When the reaction O-AlMe(OiPr)* + OH → O-Al(OiPr)(CH2)* + H2O (hydrogen abstraction by a radical; following O-H* + AlMe2(OiPr) → O-AlMe(OiPr)* + CH4; the grafted Al is bonded to one O and one OH of the surface) on α-cristobalite SiO₂(101) surface with 4.9 single silanol groups/nm² (lateral cell size 1.63 nm²) is calculated with r2SCAN+rVV10, the highest occupied level of the slab relative to the vacuum level before the reaction is -6.75 eV, the lowest unoccupied energy level of the starting slab with respect to vacuum is -1.47 eV, the highest occupied level of the slab relative to the vacuum level after the reaction and removal of any gaseous product is -5.99 eV and the vacuum-referenced LUMO level of the slab after the step and desorption of any gaseous product is -2.88 eV.